We ran rev-vdW-DF2 on GaB₅N₄P₂ (Cm, monoclinic) and found that its density is 2.624 g/cm³, its mean distance to the nearest neighbour is 1.576 Å, its lattice constant a is 14.59 Å, its lattice constant b is 2.816 Å, its lattice constant c is 9.254 Å and its β of the conventional cell is 126.4 °.

When MoReS₄ (P6̄m2, hexagonal) is calculated with PBE+D3(BJ), the density is 6.681 g/cm³, the mean distance to the nearest neighbour is 2.399 Å, the lattice constant a is 3.140 Å, the lattice constant c is 11.95 Å and the mean distance from the S site to its 3 nearest neighbours is 2.399 Å.

When Mo₄Co₃Ni₅Sn₄ (P4̄3m, cubic) is calculated with GGA-PBE, the density is 9.664 g/cm³, the mean distance to the nearest neighbour is 2.594 Å, the lattice constant a is 6.112 Å and the mean distance from the Mo site to its 14 nearest neighbours is 2.824 Å.

When ordered Ga₀.₅Al₀.₅Sb (P3m1, trigonal) is calculated with GGA-PBEsol, the density is 4.881 g/cm³, the mean distance to the nearest neighbour is 2.655 Å, the lattice constant a is 4.329 Å, the lattice constant c is 7.131 Å and the mean distance from the Sb site to its 4 nearest neighbours is 2.659 Å.

When lanthanum hexaboride (Pm3̄m, cubic) (-1.5% (001) biaxial strain) is calculated with GGA-PBEsol, the density is 4.939 g/cm³, the mean distance to the nearest neighbour is 1.825 Å, the shortest distance from B to its first shell of neighbours is 1.621 Å, the longest distance from B to its first shell of neighbours is 1.745 Å and the strain normal to the (001) plane is 0.163 %. When unstrained LaB6 (Pm-3m) is measured, the density is 4.73 g/cm³.

We ran GGA-PBEsol on ordered Zn₀.₂₅Cd₀.₇₅S₀.₅Se₀.₅ (P3m1, trigonal) and found that its density is 5.181 g/cm³, its mean distance to the nearest neighbour is 2.489 Å, its lattice constant a is 4.128 Å, its lattice constant c is 13.57 Å and its mean distance from the Zn site to its 4 nearest neighbours is 2.454 Å.

When ordered Mg₀.₅Zn₀.₅O (P3m1, trigonal) is calculated with GGA-PBEsol, the density is 4.272 g/cm³ and the mean distance to the nearest neighbour is 1.971 Å.

We ran GGA-PBEsol on B2 AlCo (Pm3̄m, cubic) and found that its density is 6.360 g/cm³, its mean distance to the nearest neighbour is 2.442 Å, its lattice constant a is 2.820 Å and its mean distance from the Al site to its 8 nearest neighbours is 2.442 Å. Experimentally, it has a density of 6.14 g/cm³ (B2, from lattice parameters) and a = 2.854 Å (β).

We ran r²SCAN+D3(BJ) on HfSnS₄ (P3m1, trigonal) and found that its density is 5.182 g/cm³, its mean distance to the nearest neighbour is 2.551 Å, its lattice constant a is 3.639 Å, its lattice constant c is 11.89 Å and its mean distance from the Hf site to its 6 nearest neighbours is 2.538 Å.

We ran GGA-PBEsol on ordered AgAsS₁.₅Te₁.₅ (Cm, monoclinic) and found that its density is 5.689 g/cm³, its mean distance to the nearest neighbour is 2.416 Å, its lattice constant a is 11.62 Å, its lattice constant b is 7.580 Å, its lattice constant c is 6.456 Å and its β of the conventional cell is 119.9 °.

We ran rev-vdW-DF2 on WSnS₄ (P3m1, trigonal) and found that its density is 5.811 g/cm³, its mean distance to the nearest neighbour is 2.500 Å, its lattice constant a is 3.471 Å, its lattice constant c is 11.80 Å and its mean distance from the S site to its 3 nearest neighbours is 2.501 Å.

When KSn2PCl6 (P4/mmm) is calculated with GGA-PBEsol, the density is 2.894 g/cm³, the mean distance to the nearest neighbour is 2.858 Å, the lattice constant a is 5.266 Å, the lattice constant c is 10.76 Å and the mean distance from the K site to its 12 nearest neighbours is 3.597 Å.

When Fe₂Ni (P3̄m1, trigonal) is calculated with r2SCAN meta-GGA, the density is 8.194 g/cm³, the mean distance to the nearest neighbour is 2.504 Å, the lattice constant a is 2.538 Å, the lattice constant c is 6.191 Å and the mean distance from the Fe site to its 12 nearest neighbours is 2.541 Å.

When CaScFe₄ (F4̄3m, cubic) is calculated with GGA-PBEsol, the density is 5.995 g/cm³, the mean distance to the nearest neighbour is 2.609 Å, the lattice constant a is 6.991 Å and the mean distance from the Sc site to its 16 nearest neighbours is 2.930 Å.

When Ge₂InSbTe₅ (R3m, rhombohedral) is calculated with rev-vdW-DF2, the density is 6.235 g/cm³, the mean distance to the nearest neighbour is 2.928 Å, the lattice constant a is 4.233 Å, the lattice constant c is 52.51 Å and the mean distance from the In site to its 6 nearest neighbours is 3.038 Å. In experiments on Ge2InSbTe5 (trigonal, P-3m1), the density is 6.4356 g/cm³ (X-ray density from lattice parameters).

When ordered Sn₁.₅Ge₀.₅C (P3m1, trigonal) is calculated with DFT-LDA, the density is 6.503 g/cm³, the mean distance to the nearest neighbour is 2.301 Å, the lattice constant a is 3.537 Å, the lattice constant c is 21.34 Å and the mean distance from the Sn site to its first shell of neighbours is 2.323 Å.